rVV10 run on C2FNO [P-1, #2] (remark: without LO-TO splitting) finished: ω_max(Γ) = 2239 1/cm
MS1 run on C3Ca3Se [Cmmm, #65], uniaxial strain ε = +1% along [010] finished: V/N = 21.7 Å³/atom